- HoCsS₂ in P6₃/mmc, no. 194: r²SCAN+rVV10 mass per unit volume 5.34 g/cm^3, energy relative to competing phases -106 meV per atom
- PbTl₂Pd₂ in P3̄m1, no. 164: r²SCAN mass per unit volume 12.17 g/cm^3, cohesion energy 3.20 eV/atom, DOS at the Fermi level 0.366 per eV per atom
- RhLaGeSi in Cmcm, no. 63: r²SCAN mass per unit volume 7.14 g/cm^3, cohesion energy 5.48 eV/atom, DOS at the Fermi level 0.438 per eV per atom
- monoclinic strontium aluminate: r²SCAN mass per unit volume 3.56 g/cm^3, energy relative to competing phases -7 meV per atom, cohesion energy 6.23 eV/atom
- HgPt₂Ra₂ in Immm, no. 71: r²SCAN mass per unit volume 11.99 g/cm^3, energy relative to competing phases 76 meV per atom, cohesion energy 3.57 eV/atom, DOS at the Fermi level 0.58 per eV per atom
- TlHg₂Y in P4/mmm, no. 123: r²SCAN mass per unit volume 11.76 g/cm^3, energy relative to competing phases 20 meV per atom, cohesion energy 2.14 eV/atom, DOS at the Fermi level 0.64 per eV per atom
- LuCuSeS in P21/m, no spin: r²SCAN+D4 mass per unit volume 6.99 g/cm^3
- TiBeF₆ in Fm3̄m, no. 225: r²SCAN mass per unit volume 3.02 g/cm^3, energy relative to competing phases 81 meV per atom, cohesion energy 5.22 eV/atom
- InSc₂N in P6₃/mmc, no. 194: GGA-PBEsol mass per unit volume 5.43 g/cm^3, DOS at the Fermi level 0.57 per eV per atom
- Ir₃Pa₃Sb₄ in I4̄3d, no. 220: r²SCAN+rVV10 mass per unit volume 13.15 g/cm^3, energy relative to competing phases -161 meV per atom, cohesion energy 6.35 eV/atom
- Bi₂YLi₂ in P3̄m1, no. 164: r²SCAN+rVV10 mass per unit volume 6.47 g/cm^3, energy relative to competing phases 107 meV per atom, cohesion energy 3.23 eV/atom, DOS at the Fermi level 0.39 per eV per atom
- CuMgVO4 in Cmcm: r²SCAN mass per unit volume 4.39 g/cm^3, energy relative to competing phases 19 meV per atom, cohesion energy 5.37 eV/atom
- SnHg₂Se₄ in I4̄, no. 82: r²SCAN+rVV10 mass per unit volume 7.05 g/cm^3, energy relative to competing phases 12 meV per atom, cohesion energy 2.57 eV/atom [experimental value: density = 7.03 g/cm³ (thiogallate (defect chalcopyrite), directly measured density)]
- TiNa₂TeO₆ in Fm3̄m, no. 225: r²SCAN+rVV10 mass per unit volume 4.69 g/cm^3, energy relative to competing phases 39 meV per atom, cohesion energy 4.82 eV/atom
- AuSr in Cmcm, no. 63: r²SCAN mass per unit volume 8.02 g/cm^3, DOS at the Fermi level 0.63 per eV per atom
- PbLi₂ in Cmcm, no. 63: GGA-PBE mass per unit volume 6.03 g/cm^3, energy relative to competing phases 2 meV per atom, cohesion energy 2.37 eV/atom, DOS at the Fermi level 0.27 per eV per atom
- Au₃Fe in P4/mmm, no. 123: r²SCAN mass per unit volume 16.19 g/cm^3, energy relative to competing phases 122 meV per atom, cohesion energy 3.61 eV/atom, DOS at the Fermi level 0.60 per eV per atom
- VLiCs₂O₄ in Pmn2₁, no. 31: r²SCAN+rVV10 mass per unit volume 4.47 g/cm^3, energy relative to competing phases 32 meV per atom, cohesion energy 4.90 eV/atom
- Al₄Re in Im3̄m, no. 229: r²SCAN mass per unit volume 5.03 g/cm^3, energy relative to competing phases 187 meV per atom, cohesion energy 4.50 eV/atom, DOS at the Fermi level 0.43 per eV per atom [experimental value: Al4Re (phase not stated): density = 6.485 g/cm³ (X-ray)]
- Li₂NaF₃ in P6̄2m, no. 189: r²SCAN+rVV10 mass per unit volume 2.10 g/cm^3, energy relative to competing phases 163 meV per atom, cohesion energy 4.14 eV/atom
- bismuth sulfochloride in P3m1, no. 156: r²SCAN+rVV10 mass per unit volume 5.45 g/cm^3, energy relative to competing phases 54 meV per atom, cohesion energy 3.09 eV/atom [experimental value: BiSCl (Pnma): density = 6.04 g/cm³ (298 K, X-ray)]
- NiVP in Pnma, no. 62: r²SCAN mass per unit volume 6.67 g/cm^3, energy relative to competing phases -38 meV per atom, cohesion energy 5.07 eV/atom, DOS at the Fermi level 0.50 per eV per atom
- K2PbMgI6 in R3: r²SCAN+rVV10 mass per unit volume 4.18 g/cm^3, energy relative to competing phases 44 meV per atom, cohesion energy 2.77 eV/atom
- InCl₃O₆ in R32, no. 155: r²SCAN mass per unit volume 2.63 g/cm^3, cohesion energy 2.53 eV/atom
- InCuGeSiAs₄ in I4̄, no. 82: r²SCAN mass per unit volume 5.26 g/cm^3, energy relative to competing phases 0 meV per atom, cohesion energy 3.45 eV/atom
- Y₂TlTe₃ in P3̄m1, no. 164: r²SCAN mass per unit volume 6.43 g/cm^3, energy relative to competing phases 68 meV per atom, cohesion energy 4.20 eV/atom, DOS at the Fermi level 0.30 per eV per atom
- rubidium tin bromide in Imma, no. 74: r²SCAN+rVV10 mass per unit volume 4.01 g/cm^3, energy relative to competing phases 38 meV per atom, cohesion energy 3.05 eV/atom
- Pd₂MgLi₃Si₂ in P4̄m2, no. 115: r²SCAN mass per unit volume 4.79 g/cm^3, energy relative to competing phases 6 meV per atom, cohesion energy 3.52 eV/atom, DOS at the Fermi level 0.32 per eV per atom
- InCuGe₂P₄ in Pc, no. 7: r²SCAN mass per unit volume 4.51 g/cm^3, energy relative to competing phases 11 meV per atom, cohesion energy 3.64 eV/atom
- ordered Mg₀.₁₂₅Zn₀.₈₇₅ in P6̄m2, no. 187: r²SCAN mass per unit volume 6.74 g/cm^3, energy relative to competing phases 68 meV per atom, cohesion energy 1.50 eV/atom, DOS at the Fermi level 0.24 per eV per atom
- MnNiPb₂O₆ in R3, no. 146: r²SCAN+U mass per unit volume 8.72 g/cm^3, energy relative to competing phases 91 meV per atom
- SiOSe in P2₁/c, no. 14: r²SCAN+rVV10 mass per unit volume 3.22 g/cm^3, energy relative to competing phases 97 meV per atom, cohesion energy 5.14 eV/atom